Calculations on Mo6PtAl in Pm-3, no. 200 with PBEsol yield a DOS within ~0.2 eV of EF of 0.517 states/eV per atom, a Voigt–Reuss–Hill shear modulus of 129.9 GPa, an E_Hill of 335.6 GPa, a single-crystal elastic constant C11 of 515.1 GPa, a single-crystal elastic constant C12 of 144.6 GPa and a single-crystal elastic constant C44 of 102.1 GPa.
With rSCAN, we obtain for C15 HfV2 in Fd-3m, no. 227 a DOS within ~0.2 eV of EF of 2.159 states/eV per atom.
Calculations on nickel trialuminide in Imm2, no. 44 with PBEsol yield a DOS within ~0.2 eV of EF of 0.396 states/eV per atom and a mean carrier speed at the Fermi energy of 6.967 10⁵ m/s.
With PBE, we obtain for manganese(II) sulfide in P63/mmc, no. 194 (-0.8% uniaxial strain along [11-20]) (remark: doubtful) a DOS within ~0.2 eV of EF of 0.093 states/eV per atom.
Calculations on GaAlNSb in R3m, no. 160 with PBE (remark: doubtful) yield a DOS within ~0.2 eV of EF of 0.314 states/eV per atom.
Calculations on PtMg2 in Fm-3m, no. 225 with rSCAN yield a DOS within ~0.2 eV of EF of 0.277 states/eV per atom and a mean carrier speed at the Fermi energy of 10.22 10⁵ m/s.
With r2SCAN, we obtain for VSe in P63/mmc (remark: not the ground state) a DOS within ~0.2 eV of EF of 0.298 states/eV per atom, a mean carrier speed at the Fermi energy of 4.073 10⁵ m/s, a spin polarization near the Fermi level of -10.42 % and a maximum spin magnetic moment on a single atom of 2.377 Bohr magnetons.
Calculations on SnSb7 in R3m, no. 160 with r²SCAN+D3(BJ) yield a DOS within ~0.2 eV of EF of 0.292 states/eV per atom.